First-principles data

YSc2Al3N6 (P2/m); DFT (r2SCAN); mean separation ⟨d⟩ between scandium and its 6 closest neighbors 2.207 Å; mean separation ⟨d⟩ between aluminum and its 6 closest neighbors 2.232 Å